First-principles data

Within r2SCAN on r2SCAN+rVV10 geometries, a surface Si atom (bonded to H and 2 Si, and to Br of the adsorbate; 1.6 Å below the adsorbate-free surface's top heavy atom) beside reacted Br2 (split into 2 × Br (on Si)) on Si(100)-(2×1) with every dimer capped by one OH and one H, the OH groups aligned on one side of the row (0.85 nm⁻² coverage) (remark: the surface is metastable, as it has a lower form; other products may be lower) is found to have a Bader charge of Si (ground state) of 1.11 e and a Bader charge of Si (with the core hole, counting its charge) of -0.01 e.

Within r2SCAN on r2SCAN+rVV10 geometries, a surface Si atom (bonded to 3 O, and to N of the adsorbate; 1.4 Å below the adsorbate-free surface's top heavy atom) beside reacted Mo(NMe2)4 (inserted into a surface Si-O bond) on amorphous SiO2 with 4.1 F per nm² (coverage 0.69 per nm²) (remark: one small patch, and a learned potential made the glass; the surface is metastable, as it has a lower form; other products may be lower) is found to have a Bader charge of Si (ground state) of 3.18 e and a Bader charge of Si (with the core hole, counting its charge) of 3.30 e.

A surface Si atom (bonded to H and 3 N; 0.3 Å below the adsorbate-free surface's top heavy atom) beside reacted SiH2(NEt2)2 (split into C8H21N2Si (on N and Si) and H (on Si)) on bare β-Si<sub>3</sub>N<sub>4</sub> (0001) surface (0.67 nm⁻² coverage) was studied in r2SCAN on r2SCAN+rVV10 geometries (remark: the surface is metastable, as it has a lower form; other products may be lower), where its Bader charge of Si (ground state) equals 2.96 e and its Bader charge of Si (with the core hole, counting its charge) equals 2.68 e.